Computed values

formula & symmetry & system & method & remark & result & experimental value \\
\hline
Sc6MoO12 & R-3 & - & r2SCAN+rVV10 & - & cell volume per atom 11 Å3/atom & - \\
ScFe₄Al₈ & I4/mmm & - & r2SCAN & - & cell volume per atom 14 Å3/atom & - \\
AgCdAlTe₃ & I4̄2d & temperature: 300 & Boltzmann equation in r2SCAN+rVV10 & - & average lattice thermal conductivity at room temperature from the Boltzmann transport equation with r2SCAN 1.58 W m⁻¹ K⁻¹; smallest principal value of the lattice thermal conductivity tensor at room temperature from the Boltzmann transport equation with r²SCAN 1.38 W m⁻¹ K⁻¹; κL,max/κL,min at room temperature (r2SCAN, BTE) 1.22; mean relative spectral width of the phonon modes at room temperature from Boltzmann transport theory at the r²SCAN level 2.92 %; r2SCAN BTE coherent share of κ_lat at room temperature 8.26 % & - \\
Sr2GaSbO6 & R-3 & - & HSE06 & - & calculated direct band gap 3.30 eV & - \\
Lu₂Mo₂C₃ (001) surface & C2/m & - & r2SCAN & - & vacuum work function 3.3 eV & - \\
Ni₆Al₂B & Fm3̄m & - & r2SCAN & - & bulk modulus B0 205 GPa & - \\
CrSnSe₃ & R3̄ & - & r2SCAN+rVV10 & - & cell volume per atom 24 Å3/atom & - \\
BaGeTeO₆ & P6̄c2 & - & HSE06 & - & calculated direct band gap 5.30 eV; calculated Eg^SOC 4.99 eV & - \\
HfAu (310) surface & Pm3̄m & - & PBEsol & - & γ_surf 1.9 J m-2 & - \\
La₃ZrSb₅ & P6₃/mcm & - & Meep, on r2SCAN+rVV10 & - & dense-line contrast of the mask 92.3 %; best focus (BF) difference between two pitches on the photomask 11.9 nm & - \\
BaSb₂O(BO₃)₂ & P6₃/m & - & G0W0 with spin-orbit coupling & - & calculated electronic band gap 4.6 eV & - \\
CsCl-type ZrIr (211) surface & - & - & r2SCAN & perhaps lowered by a distortion & γ_surf 1.4 J m-2 & - \\
B2 PdBe & Pm-3m & - & r2SCAN, with independent particles & - & imaginary part of the film's refractive index at 365 nm 2.30; film refractive index at 365 nm 1.91 & - \\
InSbTe₃ (001) surface & P2/m & - & r2SCAN+rVV10 & - & γ_surf 0.2 J m-2 & - \\
CsAu₃Pb₄ & P4/mmm & - & r2SCAN, with independent particles & - & imaginary part of the film's refractive index at 365 nm 2.68; film refractive index at 365 nm 2.03 & - \\
HgSO4 & Pmn21 & - & r2SCAN+D4 & - & mass per unit volume 6.48 g/cm³; energy above the lowest-energy combination of other phases -74 meV atom⁻¹ & density = 6.47 g/cm³ (rhombic, 293 K) \\
C49 HfGe₂ & - & - & Eliashberg theory (on r2SCAN's linear response, with PBEsol's spin-orbit correction) & - & r2SCAN electronic specific heat coefficient γ, including any spin-orbit correction 2.36 mJ/(mol K²); r2SCAN superconducting critical temperature from the anisotropic Eliashberg equations with any spin–orbit coupling (SOC) correction applied 0.0 K; EPC constant λ 0.32; Tc (iso. Eliashberg, r2SCAN, incl. any SOC correction) 0.0 K; λ × mean-squared phonon energy from r2SCAN (SOC correction included, if any) 113 meV²; logarithmically averaged phonon energy ħω_log 16.3 meV & - \\
Sn₄As₃ & R3̄m & - & r2SCAN+rVV10, from the Fermi surface & - & mean plasma frequency 5.08 eV & - \\
LiSc4Ge4 & Pnma & - & r2SCAN & - & shear modulus of elasticity 55 GPa; Young's modulus 134 GPa & - \\
GaAl2N3 & Cmc21 & temperature: 600, bands: hse06, carriers: holes, doping: 19 & strained cells' stresses (r2SCAN) & - & input longitudinal modulus for the AMSET calculation 374 GPa & - \\
ZnBeGe₂N₄ & I4̄ & - & r2SCAN & - & κ_lat along the a axis at room temperature from the phonon Boltzmann equation in r2SCAN 47.35 W m⁻¹ K⁻¹; r2SCAN lattice thermal conductivity κL in the b direction at room temperature from the phonon Boltzmann equation 47.35 W m⁻¹ K⁻¹; lattice contribution to the c-axis thermal conductivity at room temperature from Boltzmann transport theory at the r2SCAN level 57.70 W m⁻¹ K⁻¹; phonon mean-free-path at a normalised accumulated thermal conductivity of 0.5 at room temperature (Peierls–Boltzmann equation, r²SCAN) 203.4 nm; isotopically pure average lattice thermal conductivity at room temperature (r2SCAN, BTE) 59.97 W m⁻¹ K⁻¹; 4ph scattering rate Γ_4ph normalised by the total rate for heat-carrying modes at room temperature (BTE with r2SCAN force constants) 2.3 % & - \\
LuBi₃O₆ & R3̄ & carriers: holes & HSE06 with spin-orbit coupling where it matters, averaged at 300 K, over all directions & - & direction-averaged hole mass from HSE06 3.33 m_0 & - \\
SrAuGa & Imm2 & - & r2SCAN & - & mass per unit volume 8.21 g/cm³; energy above the lowest-energy combination of other phases -19 meV atom⁻¹; cohesive energy Ec 3.41 eV per atom; N(EF) 0.49 per eV per atom & - \\
ZnCoF₆ & R3̄ & - & HSE06 & - & calculated electronic band gap 2.4 eV & - \\